Computed values

compound  space group  case  functional  result
InGaSSe  #164  under biaxial strain of +3.6% in the (0001) plane  PET-MAD-S 1.6+D3(BJ) (machine-learned potential)  ΔE vs. the undeformed cell 19.23 meV per atom; direction-averaged in-plane stress σ_ip (positive for tension) 3.173 GPa
ordered Hf₀.₅Zr₀.₅O₂  #115  under uniaxial strain of +2% in the [110] direction  SevenNet-0 (machine-learned potential)  ΔE vs. the undeformed cell 5.475 meV per atom; σ_uniaxial (tensile > 0) 7.704 GPa